Simulation summary

## RhNb<sub>3</sub> (space group Pm-3n), V<sub>Nb</sub>[0], in the niobium-rich limit
r2SCAN results
ΔE<sub>f</sub>: 3.06 eV

## Co<sub>3</sub>YO<sub>6</sub> (space group C2/m)
r2SCAN with HSE06 band edges results
remark: only lower bounds
p-type Fermi-level pinning energy relative to the valence band maximum: 0.46 eV
n-type pinning energy below the conduction band minimum: 1.23 eV

## Al<sub>2</sub>CaO<sub>4</sub> (space group P2<sub>1</sub>/m), O<sub>i</sub>
HSE06 results
remark: further charges may be stable
donor level (+/0) above E<sub>v</sub>: 0.79 eV
donor level (+/0) below E<sub>c</sub>: 6.09 eV
acceptor level (0/−) above E<sub>v</sub>: 2.93 eV
acceptor level (0/−) below E<sub>c</sub>: 3.95 eV
double acceptor level (−/2−) above E<sub>v</sub>: 3.76 eV
double acceptor level (−/2−) below E<sub>c</sub>: 3.12 eV

## ZnCdSr<sub>2</sub>O<sub>2</sub>Se<sub>2</sub> (space group P3m1), V<sub>Se</sub>[0], selenium-rich environment, lattice site 1b: x/a = 1/3, y/b = 2/3, z/c = 0.81
r2SCAN results
ΔE<sub>f</sub>: 2.27 eV

## NaKS (space group Pnma), V<sub>S</sub>
r2SCAN with HSE06 band edges results
remark: further charges may be stable
emission FWHM at 300 K for electron capture in charge state +2: 0.46 eV

## AgMgY (space group P-62m), Mn at infinite dilution
r2SCAN results
remark: it replaces Ag
ΔH<sub>soln</sub> (at solute saturation): 0.38 eV
volume change: 0.9 Å³ per solute atom
solute magnetic moment: 4.1 μ_B

## Mn<sub>0.75</sub>Hf<sub>0.25</sub>B<sub>2</sub> (space group P6/mmm), substitutionally disordered alloy
r2SCAN results
atomic volume: 8.6 Å³/atom

## MgCaOS (space group Pca2<sub>1</sub>), (120) surface plane, terminated by CaS over MgO, from the bulk band edges
r2SCAN results
electron affinity χ: 1.86 eV